WC predicts that Zn₅Se₂Te₃(112̄0) surface in R3m (8.5 Å thin film) has an electron affinity (EA) of 3.51 eV.
rev-vdW-DF2 predicts that the neutral point defect V(W) in WNbSTe₃ in P3m1 (24-atom cell, μ_i = μ_i(pure element)) has a formation enthalpy of 2.98 eV.